Calculated properties

Task: estimate the r2SCAN + spin-orbit coupling result for C22H18Cl4O4 (C2/m).
Answer: valence spin splitting 0.00 meV, valence spin splitting coefficient α 0.00 eV Å, conduction spin splitting 0.00 meV and conduction spin splitting coefficient α 0.00 eV Å

Q: What does r²SCAN give for Sc3MgRu4 (R-3m)?
A: The formation energy is -0.36 eV per atom.

Task: estimate the r²SCAN result for CoPt3 (R-3m).
Answer: electrons per atom (filled shells, Co 3d) 7.6, band centre from the Fermi level (filled shells, Co 3d) -2.69 eV, electrons per atom (filled shells, Pt 5d) 9.0 and band centre from the Fermi level (filled shells, Pt 5d) -3.50 eV

Task: estimate the r2SCAN+U result for Li2HgNiF6 (P21/c).
Answer: hole mass (along b) 1.9 m_e, hole mass (along a) 1.9 m_e and hole mass (normal to the ab plane) 18 m_e

Q: What does r2SCAN+rVV10 give for GdAgTe2 (P-421m)?
A: The bulk modulus is 45 GPa.

Q: What does r2SCAN+rVV10 give for Rb3As2Br9 (P-3m1)?
A: The electron density of states mass is 0.38 m_e, the effective density of conduction states at 300 K is 6e+18 per cm³, the distance to the next conduction band is 0.71 eV, the hole mass is 1.0 m_e, the hole density of states mass is 2.7 m_e and the effective density of valence states at 300 K is 1.1e+20 per cm³.

Q: What does r2SCAN+rVV10 shifted to the HSE06 gap give for platinum(IV) fluoride (PtF4) (Cmce)?
A: The refractive index at long wavelengths is 2.19, the electronic permittivity is 4.80, the refractive index at 589 nm is 2.55, the birefringence at long wavelengths is 0.363, the birefringence at 589 nm is 0.753 and the onset of direct absorption at 1 per μm is 2.31 eV.

Task: estimate the r2SCAN + spin-orbit coupling result for NaCuZrTe3 (Pnma).
Answer: r2SCAN gap with the coupling 0.06 eV

Task: estimate the r2SCAN+U result for Co2Mn3Fe(PO4)6 (P1).
Answer: elastic constant (C24) -10.4 GPa, elastic constant (C25) -7.9 GPa, elastic constant (C26) 25.0 GPa, elastic constant (C34) -11.2 GPa, elastic constant (C35) 12.7 GPa and elastic constant (C36) 7.7 GPa

Task: estimate the r²SCAN result for Zr2Co2Ge (C2/c).
Answer: resistivity times mean free path along worst axis 25.5 ×10⁻¹⁶ Ω m²

Experiment gives GdFeO3 (Pnma) a saturation moment per atom of 0.0098 μB (orthoferrite, in a saturating field, weak ferromagnetic moment of canted antiferromagnet).
Q: What does r2SCAN+U give for orthorhombic gadolinium ferrite?
A: The magnetic moment is 0.00 μB per atom.

Task: estimate the r²SCAN result for Mg2Pt3Cu2 (Cmmm).
Answer: volume 14.5 Å³ per atom